{"formula": "amorphous mixed oxide of indium, gallium and zinc in the atomic proportions 5:1:3", "case": "O atom (bonded to 1 In and 3 Zn; 3.67 Å from the defect) at an O vacancy (charge 0; the missing O was bonded to 2 In, 1 Ga and 1 Zn; nearest metals Ga at 1.8 Å, In at 2.1 Å, In at 2.1 Å, Zn at 2.5 Å and Ga at 3.5 Å)", "xc": "HSE06 on r2SCAN geometries", "remark": "such values missed their lab check; a learned potential made the glass", "NQCC C_Q for ¹⁷O [MHz]": 3.26}
{"formula": "a single W adatom on Ta(110) with Si in a quarter of its top layer", "xc": "PBEsol", "remark": "not checked against measurements; the adatom is metastable, as it's lower once it enters or rearranges the surface; the added element's arrangement is assumed", "Ea for hopping along the fast-diffusion direction [eV]": 1.852}
{"formula": "dissociation of adsorbed CH3OH into adsorbed CH2OH and H on F-precovered Mo(110) (7.1 F atoms per nm²)", "case": "1.12 nm² of surface per periodic cell", "xc": "RPBE//rev-vdW-DF2", "remark": "not checked against measurements; the layer rearranges into a higher form than its reference, and a lower one may exist", "reaction energy with each species adsorbed separately [eV]": 0.46}
{"formula": "hexagonal gallium mononitride", "case": "Co replacing Ga (Co_Ga), ground-state configuration in each charge state", "xc": "HSE06", "remark": "not checked against measurements", "acceptor level (0/-1) above Ev [eV]": 1.49, "dε(0/-1)/dP, referenced to the VBM [meV/GPa]": 13, "pressure coefficient of EC − ε(0/-1) [meV/GPa]": 25}
{"formula": "dissociation of adsorbed CH2NH into adsorbed CH2 and NH on Si-terminated hexagonal MoSi2(10-11)", "xc": "optB88-vdW//rev-vdW-DF2", "remark": "the same calculation in rev-vdW-DF2 missed its lab check", "barrier height from the adsorbed reactant to the transition state [eV]": 1.34, "transition-state energy relative to the gas-phase reactant [eV]": -0.77}
{"formula": "the aqueous cleavage of the Si-Si bond of Si(OH)3-SiH3 (a cluster model of silicon) by OH⁻", "case": "3 further explicit waters, etchant at 1 mol/L, associative path", "xc": "PBE0-D3(BJ)/SMD//B3LYP-D4", "remark": "this method missed its lab check; the change with temperature is unreliable", "common logarithm of the transition-state theory (TST) rate per bond per second in 1 molar etchant at 80 °C": 4.7}
{"formula": "SiCl3I* → SiCl3* + I* on the Si-terminated CoSi2(111) surface", "xc": "rev-vdW-DF2", "remark": "this method missed its lab check", "barrier height from the adsorbed reactant to the transition state [eV]": 0.48, "transition-state energy relative to the gas-phase reactant [eV]": 0.00}
{"formula": "an adlayer of atomic I on Al-terminated Al3Ti(110)", "case": "1.4 nm² cell", "xc": "optB88-vdW//rev-vdW-DF2", "remark": "not checked against measurements", "average formation energy per adsorbate at a coverage of 5.7 nm⁻², relative to gas-phase I2 [eV]": -1.54, "average formation energy per adsorbate at a coverage of 6.4 nm⁻², relative to gas-phase I2 [eV]": -1.48}
{"formula": "nickel monosilicide", "sg": "No. 62", "case": "(102)-oriented surface, outer planes as cut: Ni/Ni/Si/Ni at depths of 0.0/0.6/1.2/1.3 Å, axes: 5.2 × 3.4 × 5.6 Å", "expt.": "NiSi (Pnma): work function = 4.82 eV", "xc": "RPBE//rev-vdW-DF2", "remark": "not checked against measurements", "work function [eV]": 3.97}
{"formula": "gaseous Y(SMe)3", "case": "name: tris(methanethiolato)yttrium", "xc": "r2SCAN-D4//ωB97X-D3(BJ)", "remark": "not checked against measurements", "vertical IE [eV]": 8.01, "adiabatic ionization energy (AIE) [eV]": 7.74, "VEA [eV]": 0.90, "adiabatic EA [eV]": 1.02, "anion vertical electron detachment energy (VEDE) [eV]": 1.14}
{"formula": "adsorbed tin cluster of 2 atoms on clean AlN(10-10)", "case": "lowest-energy structure found, unreacted with the surface", "xc": "PBEsol", "remark": "the same calculation in r2SCAN+rVV10 missed its lab check; the program warned about an electronic state", "average binding energy per atom of the supported cluster, free-atom reference (positive = bound) [eV]": 3.24}
{"formula": "electron-induced loss of a singly charged oxygen cation from gas-phase CoOBr2 leaving neutral CoBr2 and 2 free electrons", "xc": "ωB97M-V//ωB97X-D3(BJ)", "remark": "not checked against measurements; unsure, as CCSD(T) disagrees", "0 K thermochemical threshold energy [eV]": 15.15}
{"formula": "an isolated pair of neutral Hf and Pt atoms", "case": "lowest electronic state found, relative to the separate atoms", "xc": "scalar-relativistic ωB97M-V", "remark": "not checked against measurements; lacks spin-orbit coupling, which matters here", "pair potential V(r) at r = 1.8 Å [eV]": 0.325, "pair potential V(r) at r = 2 Å [eV]": -3.547}
{"formula": "monoclinic (P21/c) ZrO2 with Sc on 12.5% of the cation sites and compensating vacancies on 3.12% of the O sites", "case": "stress-free, one quasi-random Zr28Sc4O62 cell", "xc": "r2SCAN+rVV10", "remark": "not checked against measurements", "short lattice constant of the pseudocubic cell [Å]": 5.152, "median of the three pseudocubic lattice parameters [Å]": 5.196, "pseudocubic long-axis length [Å]": 5.301}
{"formula": "amorphous SiCN:H dielectric whose H atomic fraction is 39% (represented by Si36N22C28H54)", "case": "one Cl2 molecule, at rest in the lowest-energy site of one cell, centered 2.22 Å from the nearest atom of the pristine glass, shortest contact Cl–H 2.43 Å", "xc": "r2SCAN+rVV10", "remark": "the glass is a bond-switching model; for the intact gas, which may also react with the glass", "atoms-in-molecules (AIM) net molecular charge [e]": -0.18, "molecular bond length [Å]": 2.041, "maximum displacement magnitude among the glass matrix atoms [Å]": 0.92, "glass strain energy [eV]": 0.37}
{"formula": "bare Ru(0001) slab", "case": "reaction MoO2Cl2 → MoO2Cl* + Cl* at a full inhibitor layer of trimethoxy(propyl)silane (bound by Si(nPr)(OMe)3 → SiC6H15O3* + ½ H2; 1.9 per nm²), cell footprint 1.57 nm²", "xc": "optB88-vdW//r2SCAN+rVV10", "remark": "not checked against measurements; the inhibitors move aside, over an unknown barrier", "reaction energy with the products still adsorbed, referenced to the separated reactants [eV]": -2.40}
{"formula": "neutral N loss channel in DEA to gaseous HN3 leaving N2H⁻ as a loosely bound complex", "case": "parent molecule: hydrazoic acid", "xc": "PBE0-D3(BJ)//ωB97X-D3(BJ)", "remark": "not checked against measurements", "0 K thermochemical threshold energy [eV]": 3.84}
{"formula": "gallium monophosphide", "sg": "No. 216", "case": "hexagonal stacking band of 4 layers on (111), both faces combined, in a supercell with a 50 Å repeat", "xc": "TASK on r2SCAN geometries", "remark": "not checked against measurements; a shift away from the gap comes only from the repetition", "calculated BGN [eV]": 0.039, "valence band maximum relative to that of the perfect crystal [eV]": 0.041, "E_CBM − E_CBM(perfect crystal) [eV]": 0.002}
{"formula": "a free-standing (-111) film of 5 cation layers cut from monoclinic (P21/c) Hf0.5Zr0.5O2", "case": "Hf and Zr in alternate planes, with 4 HF taken up on each face per 44 Å² cell", "xc": "r2SCAN on r2SCAN+rVV10 geometries", "remark": "not checked against measurements; sensitive to the arrangement of H", "absolute electrostatic potential energy difference between the vacuum regions on either side of the slab [eV]": 0.10}
{"formula": "CH3CHCH2(ads) on RhAl(110) with Al/Rh termination", "xc": "detailed balance with unit sticking on optB88-vdW//rev-vdW-DF2", "remark": "the same calculation in rev-vdW-DF2 missed its lab check on binding energies", "log10 of the thermal desorption rate constant k_des in s⁻¹ at 200 °C": 7.4, "log10 of the thermal desorption rate constant k_des in s⁻¹ at 300 °C": 9.0, "log10 of the thermal desorption rate constant k_des in s⁻¹ at 400 °C": 10.2}
{"formula": "CH3N(CH3)NH(ads) on TiN(100) with N/Ti termination", "xc": "r2SCAN+rVV10//rev-vdW-DF2", "remark": "the same calculation in rev-vdW-DF2 missed its lab check", "formation energy E_f with respect to gaseous CH4, NH3 and H2 [eV]": 2.44}
{"formula": "OsSi", "sg": "Pm-3m", "case": "Os on Si's site paired with one Si vacancy", "xc": "r2SCAN", "remark": "this method missed its lab check on diffusion in compounds; uses lower magnetic states in which it wasn't relaxed", "effective formation energy at 300 °C and exact stoichiometry [eV]": 4.91}
{"formula": "3C-carborundum", "case": "Ca replacing Si (Ca_Si)", "xc": "r2SCAN with HSE06 band edges", "no-phonon line energy for electron trapping by the defect in charge state +1 [eV]": 1.28, "lattice reorganization energy λ (e⁻ capture, initial q = +1) [eV]": 0.42, "average phonon energy for electron capture in charge state +1 [meV]": 51, "S (Huang–Rhys, lower bound) for e⁻ capture at q = +1": 8.1, "classical energy barrier to non-radiative electron capture by the defect in charge state +1 [eV]": 0.45, "emission FWHM at room temperature for electron capture in charge state +1 [eV]": 0.40}
{"formula": "elementary step BH3(ad) → BH2(ad) + H(ad) on acac-modified Rh(111) (ligand density 1.3 nm⁻²)", "case": "1.57 nm² cell, acac: acetylacetonate", "xc": "RPBE//rev-vdW-DF2", "remark": "the clean surface's cell may differ in width", "transition-state destabilisation relative to the clean surface, both energies referenced to the gas (positive = less stable) [eV]": 0.07}
{"formula": "lanthanum-doped wurtzite AlN (16.7% of cation sites)", "case": "zero stress, single Al40La8N48 SQS, homogeneous polarization switching via the nonpolar h-BN-like phase", "xc": "HSE06 on r2SCAN+rVV10 geometries", "remark": "not checked against measurements", "ΔEsw (switching barrier) [meV per formula unit]": 324.7}
{"formula": "amorphous mixed oxide of indium, gallium and zinc in the atomic proportions 3:1:2", "case": "O atom (neighbours Zn at 1.97 Å (which has 5 O), In at 2.10 Å (5 O), In at 2.18 Å (5 O), In at 2.27 Å (5 O); 2.55 Å from the defect) at an O vacancy holding one H (charge +1; as H on metal; the missing O was bonded to 4 In; nearest metals In at 2.1 Å, In at 2.3 Å, In at 2.3 Å, In at 2.5 Å and Ga at 3.5 Å)", "xc": "HSE06 on r2SCAN geometries", "remark": "such values missed their lab check; a learned potential made the glass; the sign means little, as η is near 1", "NQCC C_Q for ¹⁷O [MHz]": 3.32, "quadrupolar asymmetry parameter ηQ": 0.91}
{"formula": "single Cu adatom on Cu(111) with a 3:1 Cu:Sb mixed surface layer", "xc": "r2SCAN+rVV10", "remark": "the added element's arrangement is assumed", "shortest distance to an Cu atom at the most stable adsorption site [Å]": 2.38, "perpendicular height over the clean surface's highest atom, in the most favorable site [Å]": 1.05, "Bader charge at the lowest-energy site [e]": 0.11, "Hirshfeld spin moment (absolute value) of the adsorbed atom at its global-minimum adsorption site [μ_B]": 0.00}
{"formula": "Si-Si bond oxidation in an aqueous medium with HO2⁻ as the oxidant (silicon represented by a SiF3-SiH3 cluster)", "case": "3 additional explicit water molecules, 1 M etchant, stepwise oxidation, alternative to the lowest pathway found", "xc": "ωB97M-V/C-PCM//B3LYP-D4", "remark": "this method missed its lab check", "Gibbs free energy barrier at 25 °C (largest rise from the reactants or any preceding minimum) [kJ mol⁻¹]": 70.3}
{"formula": "RuAl", "sg": "Pm-3m", "case": "free-standing 1.56 nm diameter [111] nanowire, 74 atoms per repeat, as Al37Ru37", "xc": "r2SCAN", "remark": "magnetic here, unlike the bulk, perhaps spuriously", "mean relative bond-length change Δd/d0 on relaxing the ideal bulk-truncated structure [%]": -0.7, "maximum internuclear distance across the wire [Å]": 14.3}
{"formula": "molecular H2 trapped interstitially in an amorphous In/Ga/Zn oxide, In:Ga:Zn = 10:1:1", "case": "average over void-adjacent sites, EF = EC, referenced to gas-phase H2", "xc": "HISS", "remark": "a learned potential made the glass; not checked against measurements", "formation energy of molecular H2 (q = 0) [eV]": 0.22}
{"formula": "aluminium", "sg": "No. 225", "case": "freestanding (111) thin film (t = 1.15 nm), 5-atomic-layer slab, ordered O adsorption on the top side at a coverage of 7.3 × 10¹⁴ atoms/cm²", "xc": "r2SCAN", "geometry-optimised interlayer separation (layers 1 and 2 from the top) [Å]": 2.373, "geometry-optimised interlayer separation (layers 2 and 3 from the top) [Å]": 2.303, "geometry-optimised interlayer separation (layers 3 and 4 from the top) [Å]": 2.324}
{"formula": "free-standing (001) slab of polar orthorhombic (Pca21) HfO2 with 6 cation layers", "case": "polar axis [001], 1×2 slab with 2 OH⁻ added to the positively poled face and 2 H⁺ to the negatively poled face, 1 Hf replaced by Be and 1 O removed per 52 Å² cell, Be in the outermost cation layer of the negatively poled face", "xc": "r2SCAN+rVV10", "remark": "not checked against measurements; includes a lasting rearrangement of the host", "solution energy (taking up wurtzite BeO and giving off monoclinic HfO2) [eV per Be]": 0.092}